compound, system, method, remark, result
amorphous In-Ga-Zn oxide (In:Ga:Zn = 2:1:2), "O atom (bonded to 3 In; 2.85 Å from the defect) at an O vacancy holding one H (charge -1; as H on metal; the missing O was bonded to 3 In and 1 Ga; nearest metals Ga at 1.8 Å, In at 2.2 Å, In at 2.4 Å, In at 2.5 Å and Ga at 3.4 Å)", r²SCAN, "such values missed their lab check; a learned potential made the glass; it may ionize in a larger cell; metals trap two of the electrons, and in HSE06 such forms are almost never as stable as charge +1; the sign means little, as η is near 1", quadrupole coupling C_Q of ¹⁷O 2.04 MHz; field-gradient asymmetry η 0.93
amorphous gallium-zinc oxide (1:1 Ga:Zn), "O atom (bonded to 4 Zn; 2.69 Å from the defect) at interstitial H (charge -1; as H on metal; nearest metals Zn at 1.7 Å, Ga at 1.8 Å, Zn at 2.6 Å, Ga at 2.7 Å and Zn at 2.7 Å)", HSE06 on r2SCAN geometries, such values missed their lab check; a learned potential made the glass; usually not the lowest form at this charge, quadrupole coupling C_Q of ¹⁷O -3.29 MHz
amorphous In-Zn oxide (In:Zn = 2:1), "O atom (bonded to 2 In and 2 Zn; 2.98 Å from the defect) at interstitial H (charge -1; as a hydroxyl; nearest metals Zn at 2.4 Å, In at 2.6 Å, In at 2.7 Å, Zn at 2.8 Å and In at 2.9 Å)", r²SCAN, "such values missed their lab check; a learned potential made the glass; it may ionize in a larger cell; metals trap two of the electrons, and in HSE06 such forms are almost never as stable as charge +1; includes a lasting rearrangement of the glass", quadrupole coupling C_Q of ¹⁷O 1.58 MHz; field-gradient asymmetry η 0.26
a-In–Ga–Zn–O with cation ratio In:Ga:Zn = 1:1:4, "O atom (bonded to 2 Ga and 2 Zn; to 2 Ga and 1 Zn without the defect; 3.45 Å from the defect) at an O vacancy holding one H (charge +1; as H on metal; the missing O was bonded to 2 Ga and 2 Zn; nearest metals Ga at 1.8 Å, Ga at 1.9 Å, Zn at 2.5 Å, Zn at 2.7 Å and Zn at 3.3 Å)", HSE06 on r2SCAN geometries, such values missed their lab check; a learned potential made the glass; includes a lasting rearrangement of the glass, quadrupole coupling C_Q of ¹⁷O 4.03 MHz
a-In–Ga–Zn–O with cation ratio In:Ga:Zn = 1:4:1, "O atom (bonded to 1 In, 1 Ga and 2 Zn; 3.69 Å from the defect) at interstitial H (charge -1; as H on metal; nearest metals Ga at 1.7 Å, Ga at 1.8 Å, Ga at 2.7 Å, Ga at 2.9 Å and Zn at 3.2 Å)", r²SCAN, such values missed their lab check; a learned potential made the glass; usually not the lowest form at this charge, quadrupole coupling C_Q of ¹⁷O 3.04 MHz; field-gradient asymmetry η 0.69
a-In–Ga–Zn–O with cation ratio In:Ga:Zn = 4:1:1, "O atom (bonded to 4 In; 2.82 Å from the defect) at interstitial H (charge -1; as a hydroxyl; nearest metals Zn at 2.5 Å, In at 2.5 Å, In at 2.7 Å, In at 2.8 Å and In at 3.0 Å)", HSE06 on r2SCAN geometries, "such values missed their lab check; a learned potential made the glass; metals trap two of the electrons, and in HSE06 such forms are almost never as stable as charge +1; includes a lasting rearrangement of the glass", quadrupole coupling C_Q of ¹⁷O 4.59 MHz
amorphous indium-zinc oxide (1:2 In:Zn), "O atom (bonded to 1 In and 3 Zn; 3.80 Å from the defect) at interstitial H (charge -1; as a hydroxyl; nearest metals Zn at 2.4 Å, In at 2.5 Å, Zn at 2.6 Å, In at 2.7 Å and Zn at 2.7 Å)", r²SCAN, "such values missed their lab check; a learned potential made the glass; it may ionize in a larger cell; metals trap two of the electrons, and in HSE06 such forms are almost never as stable as charge +1", quadrupole coupling C_Q of ¹⁷O 1.36 MHz; field-gradient asymmetry η 0.86
amorphous indium-gallium oxide (1:5 In:Ga), "O atom (bonded to 1 In and 2 Ga; 3.65 Å from the defect) at an O vacancy holding one H (charge -1; as H on metal; the missing O was bonded to 3 Ga; nearest metals Ga at 2.0 Å, Ga at 2.2 Å, Ga at 2.2 Å, Ga at 3.4 Å and In at 3.5 Å)", LAK on r2SCAN geometries, "such values missed their lab check; a learned potential made the glass; it may ionize in a larger cell; metals trap two of the electrons, and in HSE06 such forms are almost never as stable as charge +1", quadrupole coupling C_Q of ¹⁷O 5.19 MHz
amorphous Ga-Zn oxide (Ga:Zn = 2:1), "O atom (bonded to 2 Ga at 1.80 to 1.83 Å), defect-free, quenched sample 6", HSE06 on r2SCAN geometries, such values missed their lab check; a learned potential made the glass, quadrupole coupling C_Q of ¹⁷O -5.47 MHz
amorphous indium-zinc oxide (1:5 In:Zn), "O atom (bonded to 2 In and 2 Zn; 2.93 Å from the defect) at an O vacancy (charge 0; the missing O was bonded to 2 In and 2 Zn; nearest metals In at 1.7 Å, Zn at 1.9 Å, Zn at 2.1 Å, In at 2.9 Å and Zn at 3.2 Å)", r²SCAN, such values missed their lab check; a learned potential made the glass; it may ionize in a larger cell, quadrupole coupling C_Q of ¹⁷O -2.66 MHz; field-gradient asymmetry η 0.85
amorphous In-Zn oxide (In:Zn = 1:1), "O atom (bonded to 4 Zn; 3.41 Å from the defect) at interstitial H (charge -1; as a hydroxyl; nearest metals Zn at 2.4 Å, Zn at 2.5 Å, Zn at 2.6 Å, Zn at 2.8 Å and In at 3.3 Å)", r²SCAN, "such values missed their lab check; a learned potential made the glass; it may ionize in a larger cell; metals trap two of the electrons, and in HSE06 such forms are almost never as stable as charge +1", quadrupole coupling C_Q of ¹⁷O 2.03 MHz; field-gradient asymmetry η 0.72
amorphous In-Zn oxide (In:Zn = 1:3), "O atom (bonded to 4 Zn; 3.44 Å from the defect) at an O vacancy (charge +2; the missing O was bonded to 1 In and 3 Zn; nearest metals Zn at 2.1 Å, Zn at 2.1 Å, In at 2.5 Å, Zn at 2.8 Å and In at 3.3 Å)", LAK on r2SCAN geometries, such values missed their lab check; a learned potential made the glass, quadrupole coupling C_Q of ¹⁷O -1.67 MHz
amorphous In-Zn oxide (In:Zn = 5:1), "O atom (bonded to 4 In; 3.04 Å from the defect) at an O vacancy (charge +2; the missing O was bonded to 3 In; nearest metals In at 2.2 Å, In at 2.4 Å, In at 2.7 Å, Zn at 2.9 Å and In at 3.4 Å)", r²SCAN, such values missed their lab check; a learned potential made the glass, quadrupole coupling C_Q of ¹⁷O -1.88 MHz; field-gradient asymmetry η 0.63
amorphous indium-gallium oxide (1:2 In:Ga), "O atom (bonded to 2 In and 1 Ga; 3.25 Å from the defect) at interstitial H (charge -1; as a hydroxyl; nearest metals Ga at 2.5 Å, In at 2.6 Å, Ga at 2.8 Å, In at 2.9 Å and Ga at 2.9 Å)", HSE06 on r2SCAN geometries, "such values missed their lab check; a learned potential made the glass; metals trap two of the electrons, and in HSE06 such forms are almost never as stable as charge +1; includes a lasting rearrangement of the glass", quadrupole coupling C_Q of ¹⁷O -3.18 MHz
a-In–Ga–Zn–O with cation ratio In:Ga:Zn = 3:2:1, "O atom (bonded to 1 In and 2 Ga; 1.68 Å from the defect) at an O vacancy holding two H (charge +2; as one H on metal and a hydroxyl; the missing O was bonded to 3 In and 1 Ga; nearest metals In at 2.1 Å, In at 2.2 Å, Ga at 2.4 Å, In at 2.4 Å and Ga at 3.7 Å)", r²SCAN, such values missed their lab check; a learned potential made the glass, quadrupole coupling C_Q of ¹⁷O -3.65 MHz; field-gradient asymmetry η 0.86
a-In–Ga–Zn–O with cation ratio In:Ga:Zn = 1:3:2, "O atom (bonded to 2 In and 1 Ga; 2.63 Å from the defect) at an O vacancy (charge +2; the missing O was bonded to 2 Ga; nearest metals Ga at 1.6 Å, Ga at 2.7 Å, Zn at 2.8 Å, Ga at 3.1 Å and In at 3.5 Å)", r²SCAN, such values missed their lab check; a learned potential made the glass; includes a lasting rearrangement of the glass, quadrupole coupling C_Q of ¹⁷O 5.35 MHz; field-gradient asymmetry η 0.55
amorphous gallium-zinc oxide (5:1 Ga:Zn), "O atom (bonded to 2 Ga and 1 Zn at 1.84 to 1.98 Å), undefected host, quenched structure no. 7", r²SCAN, such values missed their lab check; a learned potential made the glass, quadrupole coupling C_Q of ¹⁷O 5.49 MHz; field-gradient asymmetry η 0.52
amorphous Ga2O3, "O atom (bonded to 3 Ga; 2.84 Å from the defect) at an O vacancy holding one H (charge +1; as H on metal; the missing O was bonded to 3 Ga; nearest metals Ga at 1.9 Å, Ga at 2.2 Å, Ga at 2.2 Å, Ga at 3.2 Å and Ga at 3.4 Å)", LAK on r2SCAN geometries, "such values missed their lab check; a learned potential made the glass; the sign means little, as η is near 1", quadrupole coupling C_Q of ¹⁷O 4.37 MHz
low-density non-crystalline InGaZnO4 (mass density 4.75 g/cm³), "O atom (bonded to 2 Ga and 1 Zn; 2.88 Å from the defect) at an O vacancy with one H 4.3 Å away (charge +1; as H on metal; the missing O was bonded to 2 In and 1 Ga; the metals nearest to the vacant site are Ga at 1.9 Å, In at 2.4 Å, In at 2.9 Å, Zn at 3.3 Å and Zn at 4.0 Å)", LAK on r2SCAN geometries, such values missed their lab check; a learned potential made the glass, quadrupole coupling C_Q of ¹⁷O 4.33 MHz
amorphous In-Ga oxide (In:Ga = 2:1), "O atom (bonded to 3 In and 1 Ga at 1.97 to 2.31 Å), defect-free, quenched sample 5", r²SCAN, such values missed their lab check; a learned potential made the glass, quadrupole coupling C_Q of ¹⁷O 3.67 MHz; field-gradient asymmetry η 0.36
a-In–Ga–Zn–O with cation ratio In:Ga:Zn = 2:1:3, "O atom (bonded to 1 In and 2 Ga; 2.64 Å from the defect) at an O vacancy with one H 3.7 Å away (charge +1; as H on metal; the missing O was bonded to 3 In and 2 Zn; the metals nearest to the vacant site are Zn at 2.2 Å, In at 2.2 Å, In at 2.3 Å, In at 2.5 Å and Zn at 2.5 Å)", HSE06 on r2SCAN geometries, such values missed their lab check; a learned potential made the glass, quadrupole coupling C_Q of ¹⁷O 5.22 MHz
a-In–Ga–Zn–O with cation ratio In:Ga:Zn = 1:1:2, "O atom (bonded to 1 In and 3 Zn; 3.06 Å from the defect) at interstitial H (charge -1; as H on metal; nearest metals Zn at 1.7 Å, Zn at 1.8 Å, Zn at 2.8 Å, Zn at 3.0 Å and In at 3.0 Å)", HSE06 on r2SCAN geometries, such values missed their lab check; a learned potential made the glass; usually not the lowest form at this charge, quadrupole coupling C_Q of ¹⁷O 2.31 MHz
a-In–Ga–Zn–O with cation ratio In:Ga:Zn = 2:3:1, "O atom (bonded to 2 In and 1 Ga; 2.31 Å from the defect) at an O vacancy with one H 2.5 Å away (charge -1; as H on metal; the missing O was bonded to 2 In, 1 Ga and 1 Zn; the metals nearest to the vacant site are In at 1.6 Å, Ga at 1.7 Å, Zn at 2.3 Å, In at 2.6 Å and In at 3.5 Å)", r²SCAN, "such values missed their lab check; a learned potential made the glass; metals trap two of the electrons, and in HSE06 such forms are almost never as stable as charge +1", quadrupole coupling C_Q of ¹⁷O 5.07 MHz; field-gradient asymmetry η 0.53
amorphous indium-gallium oxide (3:1 In:Ga), "O atom (bonded to 3 In at 2.01 to 2.14 Å) (the higher in coupling of 2 such), undefected host, quenched structure no. 7", HSE06 on r2SCAN geometries, such values missed their lab check; a learned potential made the glass, quadrupole coupling C_Q of ¹⁷O 5.53 MHz
amorphous gallium-zinc oxide (1:5 Ga:Zn), "O atom (bonded to 1 Ga and 3 Zn; 2.86 Å from the defect) at an O vacancy holding one H (charge +1; as H on metal; the missing O was bonded to 4 Zn; nearest metals Zn at 1.9 Å, Zn at 2.0 Å, Zn at 2.0 Å, Zn at 2.4 Å and Zn at 3.1 Å)", HSE06 on r2SCAN geometries, such values missed their lab check; a learned potential made the glass, quadrupole coupling C_Q of ¹⁷O 3.41 MHz
amorphous In2O3, "O atom (bonded to 3 In; 3.54 Å from the defect) at an O vacancy (charge 0; the missing O was bonded to 4 In; nearest metals In at 1.8 Å, In at 1.9 Å, In at 2.2 Å, In at 2.9 Å and In at 3.5 Å)", LAK on r2SCAN geometries, such values missed their lab check; a learned potential made the glass; it may ionize in a larger cell, quadrupole coupling C_Q of ¹⁷O 4.77 MHz
amorphous In-Ga-Zn oxide (In:Ga:Zn = 1:3:6), "O atom (bonded to 2 Ga and 1 Zn; 3.40 Å from the defect) at an O vacancy with one H 4.2 Å away (charge -1; as H on metal; the missing O was bonded to 1 Ga and 3 Zn; the metals nearest to the vacant site are Zn at 1.4 Å, Zn at 1.4 Å, Zn at 1.6 Å, Zn at 3.4 Å and Zn at 3.4 Å)", LAK on r2SCAN geometries, "such values missed their lab check; a learned potential made the glass; metals trap two of the electrons, and in HSE06 such forms are almost never as stable as charge +1", quadrupole coupling C_Q of ¹⁷O 4.78 MHz
a-In–Ga–Zn–O with cation ratio In:Ga:Zn = 3:1:1, "O atom (neighbours Ga at 1.89 Å (which has 4 O), Ga at 1.89 Å (4 O), In at 2.21 Å (5 O); 2.49 Å from the defect) at interstitial H (charge -1; as H on metal; nearest metals In at 1.7 Å, Ga at 2.4 Å, Ga at 2.9 Å, In at 2.9 Å and In at 3.2 Å)", LAK on r2SCAN geometries, such values missed their lab check; a learned potential made the glass; usually not the lowest form at this charge, quadrupole coupling C_Q of ¹⁷O 4.79 MHz; field-gradient asymmetry η 0.88
a-In–Ga–Zn–O with cation ratio In:Ga:Zn = 3:1:2, "O atom (neighbours Ga at 1.85 Å (which has 4 O), Zn at 1.96 Å (3 O), In at 2.06 Å (5 O), Zn at 2.43 Å (6 O); 2.9 Å from the defect) at an O vacancy holding two H (charge 0; as two H on metals; the missing O was bonded to 1 In and 2 Zn; nearest metals Zn at 2.0 Å, In at 2.0 Å, Zn at 2.3 Å, In at 3.2 Å and Ga at 3.5 Å)", HSE06 on r2SCAN geometries, "such values missed their lab check; a learned potential made the glass; the sign means little, as η is near 1", quadrupole coupling C_Q of ¹⁷O 3.55 MHz; field-gradient asymmetry η 0.86
a-In–Ga–Zn–O with cation ratio In:Ga:Zn = 2:1:1, "O atom (bonded to 3 In and 1 Zn at 2.07 to 2.20 Å), undefected host, quenched structure no. 8", HSE06 on r2SCAN geometries, such values missed their lab check; a learned potential made the glass, quadrupole coupling C_Q of ¹⁷O -1.98 MHz
a-In–Ga–Zn–O with cation ratio In:Ga:Zn = 1:2:1, "O atom (bonded to 1 In and 2 Ga; 3.10 Å from the defect) at an O vacancy holding one H (charge -1; as H on metal; the missing O was bonded to 1 In, 1 Ga and 1 Zn; nearest metals In at 1.6 Å, Zn at 1.9 Å, Ga at 2.1 Å, Ga at 3.1 Å and Ga at 3.3 Å)", HSE06 on r2SCAN geometries, "such values missed their lab check; a learned potential made the glass; it may ionize in a larger cell; metals trap two of the electrons, and in HSE06 such forms are almost never as stable as charge +1; includes a lasting rearrangement of the glass", quadrupole coupling C_Q of ¹⁷O 4.81 MHz